Calculated properties

amorphous indium zinc oxide with an atomic In:Zn ratio of 1:1, In atom (bonded to 5 O; 3.18 Å from the defect) at interstitial H (charge -1; as a hydroxyl; nearest metals In at 2.5 Å, In at 2.7 Å, In at 2.8 Å, In at 2.8 Å and In at 3.1 Å) | HSE06 on r2SCAN geometries (remark: such values missed their lab check, which had only other elements; a learned potential made the glass; it may ionize in a larger cell; metals trap two of the electrons, and in HSE06 such forms are almost never as stable as charge +1) | ¹¹⁵In nuclear quadrupole coupling constant (C_Q) -81 MHz
bare Co(0001), surface Co atom (bonded to 9 Co, and to 2 C of the adsorbate; 0.2 Å above the adsorbate-free surface's top heavy atom) beside the adsorbed product of the step ZnEt2 → ZnEt* + Et*, coverage 1.19 per nm² | PBEsol ΔSCF on r2SCAN+rVV10 geometries (remark: its lab check passed, but had no case like this; its calibration, in a metal, may not carry over; the product may have lower forms; about the mean of a spin-split line) | BE(Co 2p3/2) relative to the Fermi edge with single-line experimental calibration 778.23 eV
gas-phase protolysis Cu(P(CH3)3)(acac) + N2H4 → Cu(P(CH3)3)(NH2NH) + Hacac, Hacac: acetylacetone (enol), acac: acetylacetonate | ωB97X-D3(BJ) | length of the reacting Cu–O bond in the first reactant 1.99 angstrom | MBO of the reacting Cu–O bond in reactant 1 0.83 | q(Cu) (Hirshfeld, reactant 1) 0.29 e | length of the reacting H–N bond in the second reactant 1.02 angstrom | MBO(H–N) for the reacting bond in the second reactant 0.99
non-crystalline Al₂O₃ confined between the (001) faces of two TaN electrodes, O atom (bonded to 4 Al at 1.87 to 2.10 Å; 5.4 Å into the amorphous Al2O3 from the electrode's outer plane) in a stack | PBEsol ΔSCF on r2SCAN geometries (remark: atoms' shifts narrowly missed their lab check; one small model of the interface; the stack has a lower, rebuilt form; the oxide's binding energies are probably too high) | O 1s XPS peak position in binding energy (EF = 0, calibrated to one measured peak) 532.58 eV
Al(111) (clean surface), ordered monolayer of the alkyne C8H6 (R-C≡CH → RCC* + ½ H2, R = phenyl), Γ = 4.84 molecules nm⁻², 2/cell | BEEF-vdW on rev-vdW-DF2 geometries (remark: not checked against measurements) | work function Φ of the uncoated substrate 4.27 eV
amorphous In-Ga oxide (In:Ga = 1:2), O atom (of a hydroxyl; neighbours Ga at 1.86 Å (which has 4 O), Ga at 1.90 Å (4 O); H at 0.999 Å; 1.0 Å from the defect) at interstitial H (charge -1; as a hydroxyl; nearest metals Ga at 2.4 Å, Ga at 2.5 Å, Ga at 2.5 Å, In at 2.9 Å and Ga at 3.2 Å) | HSE06 ΔSCF on r2SCAN geometries (remark: a learned potential made the glass; metals trap two of the electrons, and in HSE06 such forms are almost never as stable as charge +1; without the cell's charged background, about 0.2 eV higher per unit of positive charge) | O 1s XPS binding energy shift vs. the mean over O atoms in the defect-free film 0.74 eV
the transition state of the gas-phase ligand exchange Ir(EtCp)(CO)2 + AlH3 → IrH(CO)2 + AlH2(EtCp), singlet path, step 1 of 2 | ωB97X-D3(BJ) | d(Al–C) for the bond formed by the reaction 2.34 angstrom | Mayer bond order (MBO) of the Al–C bond created during the reaction 0.43
orthorhombic O₃PbZr, iron substitutional on lead (Fe_Pb), 4g Wyckoff position, first coordination shell of 4 oxygen atoms at an average distance of 2.50 Å | r2SCAN with HSE06 band edges (remark: less sure for a partly filled d or f shell; the carriers may be the host's own; a charge may not be stable; the host's gap is unsure; this method missed its lab check) | trap level Et − Ev (+3/+2) 0.32 eV | trap depth Ec − Et (+3/+2) 3.54 eV
the reaction Ru(CH3)Cp(CO)2* → Ru(CH3)(CO)2* + (Cp)* on Ru(0001) precovered with 10.1 H per nm², 1.59 nm² cell | harmonic transition-state theory on optB88-vdW//rev-vdW-DF2 (remark: the same calculation in rev-vdW-DF2 missed its lab check on clean surfaces' barriers; the search may have missed a lower arrangement of the layer; DFT didn't follow the whole path; may be too fast, as any rise to the separated fragments isn't counted) | log10 of the rate constant of the forward reaction in s⁻¹ at 200 °C 7.4 | log10 of the rate constant of the forward reaction in s⁻¹ at 300 °C 8.6 | log10 of the rate constant of the forward reaction in s⁻¹ at 400 °C 9.5 | log₁₀ of the reaction probability per gas-surface collision at 300 °C, without blocking by the layer 0.0
Sc/Si-terminated ScSi(010) (axes c < a < b) with adsorbed cyclo[CH₂CH₂CH₂CH₂CH₂] | optB88-vdW//rev-vdW-DF2 (remark: the same calculation in rev-vdW-DF2 missed its lab check on binding energies) | harmonic ΔG_ads at 200 °C, 10 Pa 0.63 eV | harmonic ΔG_ads at 300 °C, 10 Pa 0.89 eV | harmonic ΔG_ads at 400 °C, 10 Pa 1.14 eV
Si (Fd-3m) substitutionally doped with 1.5×10²¹ cm⁻³ Ti (3.12 at.%), neutral dopants in a periodic supercell, undoped r2SCAN lattice parameters, without SOC | TASK on r2SCAN geometries (remark: the same calculation in HSE06 missed its lab check; other states lie between the host-like edges) | calculated Δ(EC − EV) on doping for the host-like band edges 0.016 eV
the aqueous cleavage of the Si-C bond of SiF3-CH2OH (a cluster model of a low-k film, as made or after a plasma) by F⁻, 3 further explicit waters, etchant at 1 mol/L, associative path | DLPNO-CCSD(T)/CBS//B3LYP-D4 plus ωB97M-V/SMD solvation (remark: this method missed its lab check) | activation free energy at 25 °C (largest rise from the reactants or any earlier minimum) 133.5 kJ/mol | log10 of the Eyring rate constant per bond (s⁻¹) at 25 °C and 1 M etchant -10.6